DFT results

a free-standing (001) film of 6 cation layers cut from polar orthorhombic (Pca21) HfO2, polar axis c, 1×2 cell, with 2 × (OH⁻ added on the positive face and H⁺ added on the negative face), doped with 1 N for O and 1 F for O per 52 Å² cell, dopants in the outermost cation layer at the polarization's positive face by one-shot HSE06 on r2SCAN+rVV10 orbitals and geometries (remark: not checked against measurements; includes a lasting rearrangement of the host; sensitive to the arrangement of H; the k-mesh can miss a band edge) → surface ionization energy at the positive end of the polarization 7.41 eV, ionization potential (IP) of the negative polar face 6.57 eV, electron affinity of the positive polar surface 2.21 eV, electron affinity of the negative polar surface 1.38 eV, calculated energy band gap (counting any surface states) 5.20 eV